## Zr₂CuAsP (P3m1), periodic 2/2 multilayer
SCAN+rVV10 results
remark: doubtful: it includes the strain energy of another functional's geometry
enthalpy of formation: -1.04 eV atom⁻¹

## Cu₂SnSTe₂ (Imm2)
r2SCAN results
electronic DOS in a window of about ±0.4 eV centered on the Fermi energy: 0.238 states/eV per atom

## HfZrTeSe (Pm), periodic 1/1 multilayer
MACE-MPA-0 (machine-learned potential) results
bulk modulus B: 96 GPa

## Hf-Ti-Fe-Ir compound Hf₂Ti₂Fe₃Ir (P4mm), periodic 2/2 multilayer
LDA results
remark: doubtful: the cells may be in different spin or electronic states, so their differences needn't come from the stated change
magnetization M: 0.00 μB per atom

## Mg2Hg4S4TeSe (Cm)
PET-OMat-S (machine-learned potential) results
enthalpy of formation: -0.49 eV atom⁻¹

## MgYCuP2 (P3m1)
PBEsol results
enthalpy of formation: -0.93 eV atom⁻¹

## Ca-Cu-Sn compound CaCu₂Sn₂ (C2/m)
r2SCAN+D3(BJ) results
enthalpy of formation: -0.35 eV atom⁻¹

## Ti₂Pd₂SiGe (Pmc2₁), periodic 4/4 multilayer
HSE06 results
computed E_g: 0.00 eV